DFT results

r²SCAN run on Mg-doped GaAs (F-43m, 6.25% of Ga sites substituted, 1.4×10²¹ cm⁻³), neutral dopants arranged periodically, cell fixed to the undoped r2SCAN cell (remark: the same calculation in HSE06 missed its lab check) finished: effect of spin-orbit interaction on the optical effective mass m*_opt (pure host, rigid bands, equal hole count) = 17 %
r²SCAN run on SiGe (F-43m) with In on 1.56% of the Ge sites (3.7×10²⁰ cm⁻³), ordered alloy, periodic array of neutral dopants, at the undoped r2SCAN lattice (remark: the same calculation in HSE06 missed its lab check) finished: effect of spin-orbit interaction on the optical effective mass m*_opt (pure host, rigid bands, equal hole count) = 14 %